Computed values

isolated neutral Ni–Bi atom pair, zero of energy at infinitely separated atoms, lowest electronic state obtained; scalar-relativistic CCSD(T) (remark: not checked against measurements; lacks spin-orbit coupling, which matters here); energy relative to the separated atoms at R = 1.6 Å 11.60 eV; energy relative to the separated atoms at R = 1.8 Å 3.266 eV; energy relative to the separated atoms at R = 2.2 Å -1.225 eV
isolated neutral Ar–La atom pair, zero of energy at infinitely separated atoms, lowest electronic state obtained; scalar-relativistic PBE0 (remark: not checked against measurements); energy relative to the separated atoms at R = 0.6 Å 987.3 eV; energy relative to the separated atoms at R = 0.7 Å 597.0 eV; energy relative to the separated atoms at R = 0.8 Å 385.6 eV; energy relative to the separated atoms at R = 0.9 Å 260.1 eV; energy relative to the separated atoms at R = 1 Å 179.1 eV; energy relative to the separated atoms at R = 1.1 Å 123.1 eV
isolated neutral P–K atom pair, zero of energy at infinitely separated atoms, lowest electronic state obtained; scalar-relativistic LDA (remark: not checked against measurements); energy relative to the separated atoms at R = 1 Å 80.01 eV; energy relative to the separated atoms at R = 1.1 Å 50.89 eV; energy relative to the separated atoms at R = 1.2 Å 32.37 eV; energy relative to the separated atoms at R = 1.3 Å 20.70 eV; energy relative to the separated atoms at R = 1.4 Å 13.34 eV; energy relative to the separated atoms at R = 1.5 Å 8.655 eV
isolated neutral Rb–W atom pair, zero of energy at infinitely separated atoms, lowest electronic state obtained; scalar-relativistic MP2 (remark: not checked against measurements; lacks spin-orbit coupling, which matters here; less sure, as one determinant describes the pair poorly); energy relative to the separated atoms at R = 2.4 Å 0.662 eV; energy relative to the separated atoms at R = 2.6 Å -0.019 eV; energy relative to the separated atoms at R = 2.8 Å -0.425 eV
pair of neutral Hg atoms in vacuum, zero of energy at infinitely separated atoms, lowest electronic state obtained; scalar-relativistic LDA (remark: not checked against measurements); energy relative to the separated atoms at R = 1 Å 392.3 eV; energy relative to the separated atoms at R = 1.1 Å 254.0 eV; energy relative to the separated atoms at R = 1.2 Å 165.6 eV; energy relative to the separated atoms at R = 1.3 Å 109.6 eV; energy relative to the separated atoms at R = 1.4 Å 73.29 eV; energy relative to the separated atoms at R = 1.5 Å 48.64 eV
isolated neutral Cl–Pt atom pair, zero of energy at infinitely separated atoms, lowest electronic state obtained; scalar-relativistic ωB97M-V (remark: not checked against measurements); energy relative to the separated atoms at R = 0.7 Å 602.8 eV; energy relative to the separated atoms at R = 0.8 Å 361.3 eV; energy relative to the separated atoms at R = 0.9 Å 218.1 eV
isolated neutral Kr–Sr atom pair, zero of energy at infinitely separated atoms, lowest electronic state obtained; scalar-relativistic ωB97M-V (remark: not checked against measurements); energy relative to the separated atoms at R = 1.3 Å 70.51 eV; energy relative to the separated atoms at R = 1.4 Å 50.37 eV; energy relative to the separated atoms at R = 1.5 Å 36.21 eV; energy relative to the separated atoms at R = 1.6 Å 26.17 eV; energy relative to the separated atoms at R = 1.8 Å 13.72 eV; energy relative to the separated atoms at R = 2 Å 7.182 eV
isolated neutral Ne–Xe atom pair, zero of energy at infinitely separated atoms, lowest electronic state obtained; scalar-relativistic CCSD(T) (remark: the same calculation in r2SCAN missed its lab check on noble gases' repulsion below 80 eV); energy relative to the separated atoms at R = 1.2 Å 42.38 eV; energy relative to the separated atoms at R = 1.3 Å 29.75 eV; energy relative to the separated atoms at R = 1.4 Å 21.53 eV; energy relative to the separated atoms at R = 1.5 Å 15.89 eV; energy relative to the separated atoms at R = 1.6 Å 11.79 eV; energy relative to the separated atoms at R = 1.8 Å 6.419 eV
isolated neutral Cr–Pd atom pair, zero of energy at infinitely separated atoms, lowest electronic state obtained; scalar-relativistic r2SCAN (remark: not checked against measurements); energy relative to the separated atoms at R = 1.2 Å 43.49 eV; energy relative to the separated atoms at R = 1.3 Å 26.65 eV; energy relative to the separated atoms at R = 1.4 Å 16.37 eV; energy relative to the separated atoms at R = 1.5 Å 9.558 eV; energy relative to the separated atoms at R = 1.6 Å 5.065 eV; energy relative to the separated atoms at R = 1.8 Å 0.526 eV
isolated neutral Sb–Te atom pair, zero of energy at infinitely separated atoms, lowest electronic state obtained; scalar-relativistic ωB97M-V (remark: not checked against measurements); energy relative to the separated atoms at R = 1.4 Å 58.56 eV; energy relative to the separated atoms at R = 1.5 Å 39.25 eV; energy relative to the separated atoms at R = 1.6 Å 25.89 eV; energy relative to the separated atoms at R = 1.8 Å 9.948 eV; energy relative to the separated atoms at R = 2 Å 2.248 eV; energy relative to the separated atoms at R = 2.2 Å -1.150 eV
an isolated pair of neutral Al and Rh atoms, lowest electronic state found, relative to the separate atoms; scalar-relativistic LDA (remark: not checked against measurements); energy relative to the separated atoms at R = 1.1 Å 54.94 eV; energy relative to the separated atoms at R = 1.2 Å 32.19 eV; energy relative to the separated atoms at R = 1.3 Å 18.11 eV; energy relative to the separated atoms at R = 1.4 Å 9.337 eV; energy relative to the separated atoms at R = 1.5 Å 3.801 eV; energy relative to the separated atoms at R = 1.6 Å 0.282 eV
isolated neutral Na–Os atom pair, zero of energy at infinitely separated atoms, lowest electronic state obtained; scalar-relativistic LDA (remark: not checked against measurements); energy relative to the separated atoms at R = 0.25 Å 7952.6 eV; energy relative to the separated atoms at R = 0.3 Å 5064.6 eV; energy relative to the separated atoms at R = 0.35 Å 3378.9 eV; energy relative to the separated atoms at R = 0.4 Å 2348.3 eV; energy relative to the separated atoms at R = 0.45 Å 1678.6 eV; energy relative to the separated atoms at R = 0.5 Å 1218.1 eV